DFT results

Formula; Symmetry; Theory; Remark; Formation enthalpy [eV/atom]
Sc2TaCo; Imm2; r2SCAN+rVV10; -; 0.01
rhombohedral Cr₂Sr₃C₈; R3̄m, rhombohedral; r2SCAN meta-GGA; -; 0.50
orthorhombic PtMn₄TaC₂; Immm, orthorhombic; mBEEF; doubtful: it includes the strain energy of another functional's geometry; -0.06
orthorhombic ScGeSe₃; Cmc2₁, orthorhombic; rev-vdW-DF2; -; -0.93
orthorhombic Sn₂NbTaZrHf; Aem2, orthorhombic; r2SCAN meta-GGA; -; -0.38
trigonal CdMgS₂; P3m1, trigonal; RPA@r2SCAN; -; -1.32
NaPrRuH6; P4/nmm; DFT (PBEsol); -; -0.48
hexagonal GaMgB₄; P6/mmm, hexagonal; r2SCAN meta-GGA; -; 0.09
InAlPSb; P3m1; AM05; -; -0.11
orthorhombic GaPdLaSi; Cmcm, orthorhombic; MACE-MPA-0 (machine-learned potential); -; -0.82
rhombohedral Pt₇Ta₆; R3̄m, rhombohedral; N12; -; -0.40
tetragonal Al₃CuRu₂; P4/mmm, tetragonal; r2SCAN meta-GGA; -; -0.64
monoclinic Al₂WTi₂; C2/m, monoclinic; DFT (PBEsol); -; -0.25
tetragonal Al₂B₃N₃P₂; I4̄m2, tetragonal; rSCAN; -; -0.48
trigonal Al₂Pt₂LaLi; P3̄m1, trigonal; HSE06 hybrid DFT; -; -1.08
Zr4S6SeTe; P3m1; r2SCAN+rVV10; -; -1.72